According to SevenNet-l3i5 (machine-learned potential), La$_{2}$PbHfO$_{6}$ in R$\bar{3}$ has a formation energy per atom of -2.9 eV atom⁻¹. At the LDA level, In$_{2}$S$_{2}$Se in P$\bar{3}$m1 (remark: doubtful: it includes the strain energy of another functional's geometry) shows a formation energy per atom of -0.3 eV atom⁻¹. According to PBE, cubic perovskite SrSnO$_{3}$ has a formation energy per atom of -2.1 eV atom⁻¹. At the PBE level, Co$_{3}$Au$_{5}$ in P4mm shows a formation energy per atom of 0.1 eV atom⁻¹. At the PBE level, LiCuF$_{2}$ in P4/mmm shows a formation energy per atom of -1.8 eV atom⁻¹. According to MACE-MPA-0 (machine-learned potential), PtNiSi$_{4}$ in R$\bar{3}$m has a formation energy per atom of -0.4 eV atom⁻¹. At the PBE+D3(BJ) level, PtSSe in C2 shows a formation energy per atom of -0.4 eV atom⁻¹. According to PBE+U, Gd$_{2}$Y$_{2}$Fe$_{3}$C$_{6}$ in R$\bar{3}$m has a formation energy per atom of 0.5 eV atom⁻¹. At the PET-OMat-S+D3(BJ) (machine-learned potential) level, ordered Sn$_{0.5}$Ge$_{0.5}$S$_{1.75}$Se$_{0.25}$ in P3m1 shows a formation energy per atom of -0.4 eV atom⁻¹. According to PET-OMat-S (machine-learned potential), PbGeS$_{2}$ in Pmc2$_{1}$ (remark: doubtful: it includes the strain energy of another functional's geometry) has a formation energy per atom of -0.4 eV atom⁻¹. At the MACE-MPA-0 (machine-learned potential) level, GeP$_{2}$Se$_{4}$ in I$\bar{4}$m2 shows a formation energy per atom of 0.1 eV atom⁻¹. According to PBEsol, Pb$_{4}$MgS$_{4}$Se in Cm has a formation energy per atom of -0.7 eV atom⁻¹. At the PBE+D3(BJ) level, ordered InSe$_{0.5}$S$_{0.5}$ in P$\bar{3}$m1 shows a formation energy per atom of -0.5 eV atom⁻¹. According to PBE, TaTiSi4 in F222 has a formation energy per atom of -0.5 eV atom⁻¹. At the PBE level, PbSiGe$_{2}$ in R3m (remark: doubtful: it includes the strain energy of another functional's geometry) shows a formation energy per atom of 0.2 eV atom⁻¹. According to LDA, InPbAsI$_{2}$ in P$\bar{6}$m2 (remark: doubtful: it includes the strain energy of another functional's geometry) has a formation energy per atom of -0.3 eV atom⁻¹.